Simulation summary

crystal & space group & system & functional & calculated band gap [eV] \\
\hline
La$_{2}$Cu$_{4}$AsP$_{2}$ & C222$_{1}$ & - & DFT (r2SCAN) & 0.0 \\
TaIrCo & P6$_{3}$/mmc & (10$\bar{1}$0)-oriented surface, 11.0 Å thick film & DFT (r2SCAN) & 0.0 \\
ordered Mg$_{0.25}$Cd$_{0.25}$Zn$_{0.5}$Te & P3m1 & - & DFT-LDA & 0.9 \\
Cs$_{2}$TeCl$_{4}$Br$_{2}$ & I4/mmm & - & DFT (PBEsol) & 2.2 \\